Computed values

Q: What does transition-state theory on optB88-vdW//r2SCAN+rVV10 (no better than guessing on published processes) give for the initial uptake of HfI4 after the inhibitor acetylacetone (enol) (100 Pa; a layer with a one-molecule gap in each cell wherever it stays) on clean Cu(111) compared with amorphous HfO2 with an OH density of 6.7 nm⁻² (p_precursor = 10 Pa) (remark: r2SCAN+rVV10 missed its lab check on sticking probabilities; first steps on ideal surfaces, not a film's selectivity; one patch of a glass that a learned potential made; this approach missed its lab check on selectivity; uptake on Cu(111) may be too high; uptake on HfO2 is rough)?
A: The log10 of the uptake rate on Cu(111) over that on HfO2 (250 °C) is 3.6 and the log10 of the uptake rate on Cu(111) over that on HfO2 (350 °C) is 3.1.